DFT results

PBE gives Ag₂CuAl₂ (C2/m) a heat of formation of -0.07 eV atom⁻¹.
PBE+D3(BJ) gives a freestanding sheet of Sb₄Se₃Te₃ (Pm) (thickness of 2 layers) a cleaving energy of 0.47 J/m².
r2SCAN gives the (001) LuNi₄P₂ surface (P4₂/mnm) (3.5 Å thick) (remark: doubtful) a density of states N(E) averaged over approximately E_F ± 0.2 eV of 0.704 states/eV per atom.
WC predicts that the (11-20) surface of Al2CTe (R3m) (7.3 Å film) has a calculated VBM–CBM gap of 0.75 eV.
PBEsol predicts that the Ga_In⁰ defect (site 1 of 2) in InGaAl₂N₄ (Cm) (32 atoms/cell) has an average outward displacement of the defect's nearest neighbors of -0.149 angstrom and a largest host-atom relaxation distance of 0.160 angstrom.
PBE predicts that the (112̄0) Cd₅SeTe₄ surface (R3m) (6.9 Å thick) has a γ_surf of 0.22 J/m².
LDA predicts that the (11-20) surface of rhombohedral Al4C3 (R-3m) (5.0 Å film) (remark: doubtful: it includes the strain energy of another functional's geometry) has a γ_surf of 2.33 J/m².
PBE+D3(BJ) predicts that the P_As⁰ defect in Ga₃P₂As (P4̄m2) (24-atom cell, chemical potentials of the pure elements) (remark: doubtful: it includes the strain energy of another functional's geometry) has an energy of formation of -0.25 eV.
PBEsol predicts that Fe₂CoNi (Pmmm) has an a-axis length of 2.480 angstrom, a b-axis lattice constant of 3.481 angstrom, a cell parameter along the c axis of 4.987 angstrom, a ρ of 8.846 g/cm^3, an avg. NN distance r_NN of 2.472 angstrom and an average distance from Fe to its 12 nearest neighbors of 2.478 angstrom.
PBEsol predicts that Li₂BiNbO₆ (R3) has a V/N of 11.0 Å3/atom.
PBE predicts that the (0001) hcp magnesium surface (P6₃/mmc) (10.3 Å thick) (remark: doubtful: it includes the strain energy of another functional's geometry) has a γ_surf of 0.51 J/m². Experiment gives Mg (P63/mmc) a mean surface energy of 0.79 J/m².
LDA gives Sr₄AlGa₃Si₄H₄ (P3m1) (remark: doubtful: the gap is so narrow that the bands may be inverted) a hole effective mass (harmonic mean over directions) of 0.606 m_0.
GFN1-xTB (tight binding) gives a sheet of Mo2SeS3 (remark: doubtful: the cell and its end members may not have kept one structure) a mixing energy relative to isostructural MoS₂ and MoSe₂ sheets of -1.961 meV/atom.
SevenNet-0 (machine-learned potential) predicts that Zn₅SeTe₄ (R3m) has a Hill-averaged shear modulus G_H of 16.49 GPa, a VRH-averaged elastic modulus E of 44.07 GPa, an elastic modulus C11 of 70.03 GPa, an elastic modulus C12 of 33.57 GPa, an elastic modulus C13 of 29.77 GPa and an elastic modulus C33 of 76.74 GPa.
PBEsol gives the (100) surface of TiTaS2 (Imm2) (8.2 Å film) a density of states N(E) averaged over approximately E_F ± 0.2 eV of 0.811 states/eV per atom.
PBEsol gives the (001) rock-salt cadmium oxide surface (7.2 Å thick) (remark: doubtful: it includes the strain energy of another functional's geometry) a γ_surf of 0.75 J/m². In the lab, CdO (Fm-3m) shows a mean surface energy of 0.5 J/m² (rough surface enthalpy from heat of dissolution of powder, heat of solution calorimetry).